DFT results

compound; space group; case; method; remark; result
rearranged F-bearing amorphous SiO2 surface at an adsorbed HF coverage of 5.5 nm⁻²; -; simulation cell with a 1.45 nm² cross-section parallel to the surface; r2SCAN+rVV10; "a rebuilt layer, which a real surface needn't reach; one patch of a glass that a learned potential made"; "average Bader charge before modification on lifted surface O bonded to 2 added H -1.68 e; mean Bader charge on the modified surface, lifted O bonded to 2 added H -1.19 e"
single Ta atom on suspended 1H-MoS2 monolayer with a 21.8° 5-7 tilt grain boundary having S-S bonds; -; at its landing site; r2SCAN+rVV10; this method missed its lab check; out-of-plane distance from the centre plane of the sheet 0.00 Å
CuAl2 (copper dialuminide); No. 140; pair of substitutional titanium (replacing aluminum) and interstitial carbon atoms, θ phase structure, 96-site supercell, 1.94 Å apart, sharing 1 host neighbour, C beside 3 Al; DFT-r2SCAN; -; closest C-Al contact 1.95 Å
gas-phase protolysis RhCp(CO)2 + CH3OH → Rh(CH3O)(CO)2 + CpH; -; -; transition-state theory with Eckart tunneling on PBE0-D3(BJ)//ωB97X-D3(BJ); the same calculation in ωB97M-V missed its lab check on rates; "log10 k at 100 °C (high-pressure limit, k in cm³ molecule⁻¹ s⁻¹) -32.8; log10 k at 200 °C (high-pressure limit, k in cm³ molecule⁻¹ s⁻¹) -27.6; log10 k at 300 °C (high-pressure limit, k in cm³ molecule⁻¹ s⁻¹) -24.3; log10 k at 400 °C (high-pressure limit, k in cm³ molecule⁻¹ s⁻¹) -22.4"
O2/NH-terminated TiN(111), NH filling the next N layer; -; non-dissociative adsorption, θ = 1.08 nm⁻²; rev-vdW-DF2; "not checked against measurements; an idealized termination; a bond of the surface opens"; energy of adsorption, negative when adsorption is favorable -1.66 eV
gaseous Zr(OMe)3(CO); -; name: carbonyltrimethoxozirconium; ωB97M-V//ωB97X-D3(BJ); not checked against measurements; adiabatic EA 0.84 eV
CCHCHCO* → CCHCHC* + O* on Rh(111) precovered with 6.0 O/nm²; -; 1.01 nm² of surface per periodic cell; optB88-vdW//rev-vdW-DF2; "not checked against measurements; the layer rearranges into a higher form than its reference, and a lower one may exist"; ΔE_rxn (species adsorbed separately) 0.67 eV
splitting of CHCHCCHCH* into co-products CHCHCCH* and CH* on the (110) face of molybdenum; -; -; harmonic transition-state theory on r2SCAN+rVV10//rev-vdW-DF2; the same calculation in rev-vdW-DF2 missed its lab check on barriers; "200 °C forward rate constant, log10(k/s⁻¹) 8.3; 300 °C forward rate constant, log10(k/s⁻¹) 9.1; 400 °C forward rate constant, log10(k/s⁻¹) 9.8; log10 of the reverse rate constant in s⁻¹ at 300 °C, per site at unit coverages 1.0"
gas-phase dipolar dissociation e⁻ + PbH → Pb⁺ + H⁻ + e⁻; -; -; B2GP-PLYP-D3(BJ)//ωB97X-D3(BJ); not checked against measurements; thermochemical onset at 0 K 8.30 eV
amorphous oxide with a metal composition of In:Ga:Zn = 1:2:1; -; Ga atom (bonded to 4 O at 1.81 to 1.89 Å), defect-free, melt-quenched sample 1; HSE06 on r2SCAN geometries; "such values missed their lab check; a learned potential made the glass"; C_Q(⁷¹Ga) 22.7 MHz
an N dangling bond (backed by three Al) with added H near the interface of Al2O3 on Al0.25Ga0.75N(0001); -; 1.3 Å into the Al0.25Ga0.75N from interface 2, the N face, (000-1), of Al0.25Ga0.75N against Al2O3; DFT-HSE06; "one site in one model; shallow levels aren't counted; a lower structure may be missing"; charge state stable throughout the band gap of Al0.25Ga0.75N 0.00 e
amorphous InGaZnO4 of low density (5.24 g/cm³); -; "O atom (bonded to 1 In, 1 Ga and 2 Zn; 2.58 Å from the defect) at interstitial H (charge +1; as a hydroxyl; nearest metals Ga at 2.4 Å, Zn at 2.5 Å, In at 2.9 Å, Zn at 2.9 Å and Zn at 3.0 Å)"; LAK on r2SCAN geometries; "such values missed their lab check; a learned potential made the glass; includes a lasting rearrangement of the glass"; ¹⁷O quadrupole coupling constant (C_Q) -2.23 MHz
wurtzite AlN; P63mc; interstitial Fe, in the growth that favours it most, with chemical potentials relative to the elements of 0 eV for Fe; r2SCAN with HSE06 band edges; "a lower state may be missing; the defect may not keep this charge in a larger cell; an unsure finite-size correction; not checked against measurements"; defect formation energy at the valence band maximum (q = +4) 1.19 eV
amorphous oxide with a metal composition of In:Ga:Zn = 3:1:2; -; "In atom (bonded to 6 O; to 5 O without the defect; 2.78 Å from the defect) at interstitial H (charge -1; as a hydroxyl; nearest metals Zn at 2.3 Å, In at 2.4 Å, In at 2.7 Å, In at 2.8 Å and In at 3.0 Å)"; HSE06 on r2SCAN geometries; "such values missed their lab check, which had only other elements; a learned potential made the glass; metals trap two of the electrons, and in HSE06 such forms are almost never as stable as charge +1; includes a lasting rearrangement of the glass"; C_Q(¹¹⁵In) 280 MHz
GaN(0001) with a mixed termination of 75% Ga–OH and 25% Ga–H2O; -; etch step *Ga + *OH + HF(g) → *Ga-F + H2O(g) (HF turning OH into H2O), simulation cell with a 1.05 nm² cross-section parallel to the surface; RPBE//r2SCAN+rVV10; "not checked against measurements; the polar slab has an unscreened field; the surface is metastable, as it has a lower form"; "adsorption energy of the reactant in the initial state, negative when bound -0.41 eV; ΔE (separated reactants → separated products) -0.40 eV; ΔE_rxn (separated reactants → separated products, most favourable site found) -0.47 eV; energy of the adsorbed products relative to the separated reactants, before desorption 0.03 eV; energy of the desorbed gaseous product relative to its adsorbed state -0.43 eV"
surface reaction CH3C(CH)OH_ads → CH3C(CH)O_ads + H_ads on single-crystal Ir(211); -; -; harmonic transition-state theory on r2SCAN+rVV10//rev-vdW-DF2; "the same calculation in rev-vdW-DF2 missed its lab check on barriers; the barrier may be too low, as DFT didn't follow the whole path"; "200 °C forward rate constant, log10(k/s⁻¹) 9.1; 300 °C forward rate constant, log10(k/s⁻¹) 9.8; 400 °C forward rate constant, log10(k/s⁻¹) 10.3; log10 of the reverse rate constant in s⁻¹ at 300 °C, per site at unit coverages 2.7"
Ru(0001) (clean surface); -; "Cl atom (in ClSi; bonded to Si) of reacted Si2Cl6 (split into ClSi (on Ru), 3 × Cl (on Ru) and Cl2Si (on Ru)), surface coverage 0.99 nm⁻²"; PBEsol ΔSCF on r2SCAN+rVV10 geometries; "its lab check passed, but had no case like this; other products may be lower"; Cl 2p3/2 binding energy (referenced to the Fermi level, calibrated to one measured line) 199.28 eV
solid-phase GeF4; -; molecular crystal, sp. gr. I-43m, Z(primitive) = 1; r2SCAN-D4//rev-vdW-DF2; "the same calculation in rev-vdW-DF2 missed its lab check on differences between like compounds; melting and decomposition are ignored"; "log10 vapour pressure (Pa) at -175 °C -11.8; log10 vapour pressure (Pa) at -125 °C -3.3; log10 vapour pressure (Pa) at -75 °C 0.9; log10 vapour pressure (Pa) at 25 °C 4.9; T_sub at a vapor pressure of 1 Torr 221 K"
C54 titanium disilicide; -; Mn–vacancy pair moving on the Ti sublattice, path: the lowest for long-range travel along one line; DFT-PBEsol; "a rival form or path lies close; not checked against measurements"; "energy barrier to migration with the cell volume changed hydrostatically by -1.5% 4.228 eV; energy barrier to migration with the cell volume changed hydrostatically by +1.5% 3.982 eV; activation energy for migration under -2% biaxial strain in the (001) plane 4.321 eV; activation energy for migration under +2% biaxial strain in the (001) plane 3.800 eV; hopping barrier at ε = -1% under uniaxial stress σ ∥ [100] 4.163 eV; hopping barrier at ε = +1% under uniaxial stress σ ∥ [100] 4.038 eV"
an O vacancy with added H near the interface of amorphous Al2O3 on amorphous InGaZn4O7; -; 0.4 Å into the amorphous Al2O3 from interface 2; DFT-HSE06; "one site in one model; a nearby site is lower; a lower state of another sort isn't counted; includes a wider rearrangement of the stack; an unsure charge correction; a lower structure may be missing; the passivant doesn't stay bonded at the defect; not checked against measurements"; "energy required to remove the H atom to a free atom, with the Fermi level at the VBM of amorphous InGaZn4O7 6.45 eV; Eb(H) at EF = midgap of a-InGaZn4O7 (vs. free H atom, Eb > 0 means bound) 5.21 eV; H binding energy with EF at the conduction band edge of a-InGaZn4O7 (free-atom reference, positive = bound) 3.98 eV"
the reaction Si3H8* → SiH3SiHSiH3* + H* on Si-terminated tetragonal WSi2(112); -; -; optB88-vdW//rev-vdW-DF2; not checked against measurements; ΔE_rxn (species adsorbed separately) -1.30 eV
bare Mo(110) against amorphous Si3N4 having 4.3 NH2 and 4.3 NH sites per nm²; -; "initial uptake of MoO2Cl2 after the inhibitor methanesulfonic acid (100 Pa; a full layer wherever it stays), 10 Pa precursor partial pressure"; transition-state theory on r2SCAN+rVV10 (no better than guessing on published processes); "this method missed its lab check on sticking probabilities; first steps on ideal surfaces, not a film's selectivity; one patch of a glass that a learned potential made; the limits are for a further step that takes 1 s or no time; the slab has a lower form; this approach missed its lab check on selectivity; uptake on Mo(110) is rough; uptake on Si3N4 may be too high"; "lower bound on the uptake rate on Mo(110) relative to that on Si3N4 at 250 °C, as log10 3.8; lower bound on the uptake rate on Mo(110) relative to that on Si3N4 at 400 °C, as log10 0.3; lower bound on the uptake rate on Mo(110) relative to that on Si3N4 at 550 °C, as log10 -2.2; upper limit of log10 of the uptake rate on Mo(110) over that on Si3N4 at 250 °C 4.9; upper limit of log10 of the uptake rate on Mo(110) over that on Si3N4 at 400 °C 3.9; upper limit of log10 of the uptake rate on Mo(110) over that on Si3N4 at 550 °C 3.3"
substitutional N on the O site in amorphous In-Ga-O (In:Ga = 3:1); -; charge -1, as a nitride ion, with N bonded to Ga at 2.14 Å, In at 2.17 Å, In at 2.22 Å, In at 2.28 Å, In at 2.56 Å; DFT-r2SCAN; a learned potential made the glass; "highest harmonic wavenumber of the defect with the host atoms frozen 561 cm-1; Bader partial charge on that nitrogen -1.60 e"
gas-phase ligand exchange AlH(CH3)2 + AlH3 → AlH2(CH3) + AlH2(CH3); -; -; ωB97M-V//ωB97X-D3(BJ); "not checked against measurements; no saddle was found, and the real rate may be far lower; the pair may be trapped as a complex"; "upper bound on log10(reaction probability per collision) at 100 °C (high-pressure limit) -0.1; upper bound on log10(reaction probability per collision) at 200 °C (high-pressure limit) -0.1; upper bound on log10(reaction probability per collision) at 300 °C (high-pressure limit) -0.1; upper bound on log10(reaction probability per collision) at 400 °C (high-pressure limit) -0.1"